DFT results

Crystal	Space group	System	Functional	Remark	Result
rhombohedral Sb2Te3	R-3m	interstitial Ar	r2SCAN+rVV10 with HSE06 band edges	a lower state may be missing; this method missed its lab check	only thermodynamically stable charge state 0.00 e
amorphous ZrO2 on an amorphous Al2O3 substrate	-	Zr atom (bonded to 4 O at 1.94 to 2.01 Å; 2.4 Å from the defect's centre; 1.1 Å into the amorphous ZrO2 from the interface) at an O vacancy (charge +2; 1.1 Å into the amorphous Al2O3 from the interface) in a stack	PBEsol ΔSCF on HSE06 geometries	atoms' shifts narrowly missed their lab check; one small model of the interface	Zr 3d core-electron binding energy shift (ΔCEBE), zeroed at the interior average of the amorphous ZrO2 film without the defect 0.43 eV; initial-state contribution to the Zr 3d core-level shift relative to the mean line position inside defect-free amorphous ZrO2 0.20 eV; Zr 3d final-state shift, referenced to the mean peak position in the interior of the pristine amorphous ZrO2 0.23 eV